Computed values

According to MACE-MPA-0 (machine-learned potential), hexagonal OZr (10$\bar{1}$1) (space group P$\bar{6}$2m, #189) (film thickness 10.4 Å) has a specific surface energy of 0.9 J m⁻².

At the DFT (r2SCAN) level, the (11-20) surface of HfZr2N (space group R-3m) (6.4 Å film) shows a specific surface energy of 2.0 J m⁻².

At the DFT (PBEsol) level, Au$_{2}$Ni (0 0 1) (space group C2/m, #12) (film thickness 13.4 Å) shows a specific surface energy of 1.3 J m⁻².

At the SevenNet-0 (machine-learned potential) level, AgS$_{2}$Y (0 0 1) (space group P$\bar{4}$2$_{1}$m, #113) (film thickness 4.1 Å) shows a specific surface energy of 0.3 J m⁻².

At the r2SCAN+rVV10 level, AgCo (10$\bar{1}$0) (space group P$\bar{3}$m1, #164) (film thickness 4.7 Å) (remark: doubtful: it includes the strain energy of another functional's geometry) shows a specific surface energy of 1.4 J m⁻².

At the DFT (PBEsol) level, CaInZn (10$\bar{1}$0) (space group P$\bar{6}$2m, #189) (film thickness 6.3 Å) shows a specific surface energy of 0.9 J m⁻².

According to BEEF-vdW, GaHf$_{2}$Nb (1 1 0) (space group P4/mmm, #123) (film thickness 4.9 Å) (remark: doubtful: it includes the strain energy of another functional's geometry) has a specific surface energy of 1.8 J m⁻².

At the r2SCAN+D4 level, AlIn$_{3}$P$_{4}$ (11$\bar{2}$0) (space group R$\bar{3}$m, #166) (film thickness 7.6 Å) shows a specific surface energy of 0.8 J m⁻².

According to PET-OMat-S (machine-learned potential), AuIn$_{4}$Ni$_{2}$ (10$\bar{1}$1) (space group R$\bar{3}$m, #166) (film thickness 3.6 Å) has a specific surface energy of 0.6 J m⁻².

At the hybrid DFT (HSE06) level, Ti$_{2}$ZnZr$_{3}$ (1 1 0) (space group P4/mmm, #123) (film thickness 4.3 Å) (remark: doubtful: it includes the strain energy of another functional's geometry) shows a specific surface energy of 1.5 J m⁻².

At the r2SCAN+SOC level, Au$_{2}$BaMgZn (1 0 0) (space group I$\bar{4}$m2, #119) (film thickness 4.3 Å) (remark: doubtful: it includes the strain energy of another functional's geometry) shows a specific surface energy of 0.8 J m⁻².

At the hybrid DFT (HSE06) level, BaIn$_{5}$Y$_{4}$ (1 0 1) (space group P4/mmm, #123) (film thickness 11.1 Å) (remark: doubtful: it includes the strain energy of another functional's geometry) shows a specific surface energy of 1.0 J m⁻².

At the rMS-RPBEl level, Au$_{4}$Si (0 0 1) (space group C222$_{1}$, #20) (film thickness 11.7 Å) (remark: doubtful: it includes the strain energy of another functional's geometry) shows a specific surface energy of 0.8 J m⁻².

According to HSE12, AuFe$_{2}$Pd$_{8}$ (1 1 0) (space group C2/m, #12) (film thickness 11.2 Å) (remark: doubtful: it includes the strain energy of another functional's geometry) has a specific surface energy of 1.5 J m⁻².

According to PET-OMat-S (machine-learned potential), the (100) surface of Ga2BN3 (space group Imm2) (4.4 Å film) has a specific surface energy of 1.5 J m⁻².

At the DFT (r2SCAN) level, the (11-20) surface of ScHf2Zr4 (space group R-3m) (7.9 Å film) shows a specific surface energy of 1.7 J m⁻².